We ran r²SCAN on an As_{S} center (site 4 of 4) in a sheet of WMo4S4Se6 (12.5% As doping) and found that its distance between the outermost atomic planes is 3.486 Å, its ⟨d⟩ from the doped site to its 3 NNs is 2.554 Å and its per-atom area change ΔA/A0 is 0.650 %. When the (100) surface of Nb6PtGa (space group I4/mmm) (7.1 Å film) is calculated with r²SCAN, the average nearest-neighbor distance is 2.736 Å, the slab thickness between the outermost nuclei is 5.535 Å and the min. internuclear distance is 2.674 Å. We ran r²SCAN+rVV10 on an Ag_{Co} center (next to 8 Fe and 4 Pt) in Fe6Co3Pt4Ni3 (space group Cmmm) (substitution level 1/6) (remark: doubtful: it includes the strain energy of another functional's geometry) and found that its substitution energy E_sub is 0.81 eV. When GaAlP2 (space group P21/m) is calculated with GGA-PBEsol, the average volume per atom is 20.6 A^3/atom. We ran SOGGA on Fe2Ti3O8 (space group C2/m) (remark: doubtful: it includes the strain energy of another functional's geometry) and found that its formation energy per atom is -2.36 eV per atom. We ran HSE06+D3 on ScSb3Se4Te2 (space group Pm) and found that its unit cell dimension a is 7.076 Å, its b-axis lattice constant is 4.032 Å, its lattice constant c is 10.15 Å, its crystal density is 5.787 g/cm^3, its average nearest-neighbor distance is 2.775 Å and its interaxial angle β in the conventional cell is 103.6 degrees. We ran LDA on Cd substituting for Al in LiCuAl2Se4 (space group I-42m) (1 in 8) (remark: doubtful: it includes the strain energy of another functional's geometry) and found that its substitution energy E_sub is 1.64 eV. When a C_{B} center in CaYB2O6 (space group R-3) (substitution level 1/8) is calculated with GGA-PBEsol, the average DOS within approximately ±0.4 eV of the Fermi level is 0.470 states/eV per atom.